DFT results

Calculations on a Ga atom (bonded to 5 O; 3.04 Å from the defect) at interstitial H (charge +1; as a hydroxyl; nearest metals Zn at 2.3 Å, Zn at 2.5 Å, In at 2.7 Å, Ga at 2.9 Å and Ga at 3.0 Å) in amorphous oxide with a metal composition of In:Ga:Zn = 2:2:1 with LAK on r²SCAN geometries (remark: such values missed their lab check; a learned potential made the glass; includes a lasting rearrangement of the glass) yield a quadrupole interaction constant C_Q of the ⁷¹Ga nucleus of -10.3 MHz.

Calculations on Hf(NH)Cl3* dissociation into HfCl3* and NH* on the Hf/N-terminated HfN(100) surface with optB88-vdW//rev-vdW-DF2 (remark: the same calculation in rev-vdW-DF2 missed its lab check; only an estimate, as no saddle converged) yield a reaction barrier measured from the adsorbed reactant of 2.43 eV.

With RPBE on rescaled rev-vdW-DF2 geometries, we obtain for Cl* on Si-terminated NiSi2(111) (lowest-energy site at a coverage of 2.0 Cl/nm²) (remark: the same calculation in rev-vdW-DF2 missed its lab check on pure metals) an adsorption energy (Cl taken from gaseous HCl minus ½ H2, negative if exothermic) of -0.97 eV.

With DFT-PBEsol, we obtain for TiO2 with a rutile-type crystal structure ((110) film clamped to the lattice of SnO2, space group Ima2) (remark: not checked against measurements) a theoretical bandgap of 2.12 eV.